First-principles data

| Crystal | Symmetry | Case | Theory | Vanadium–silicon distance for the 4 closest silicon neighbors [angstrom] | Stretching force constant between vanadium and each of its 4 nearest silicon atoms [eV/Å²] |
|---|---|---|---|---|---|
| zinc-blende Ge0.5Si0.5 | F-43m, no. 216 | vanadium-for-germanium substitution, ordered configuration, -1 charge state, 2 unpaired spins | r2SCAN | 2.43 | 8.0 |